How well do first-principles methods describe TaS2 (R-3m)?

Lattice constant c. Calculations give 35.2 Å with PBE+D3(BJ), 35.91 Å with r2SCAN+D3(BJ), 36.19 Å with rVV10 and 36.09 Å with r2SCAN+rVV10. Experiment gives 35.94 Å (delta) and 35.85 Å (6R).

Lattice constant a. Calculations give 3.365 Å with r2SCAN+rVV10, 3.363 Å with r2SCAN+D3(BJ), 3.328 Å with PBE+D3(BJ) and 3.405 Å with rVV10. Measurements give 3.32 Å (γ, C19 type, X-ray diffraction), 3.335 Å (6R) and 3.34 Å (delta).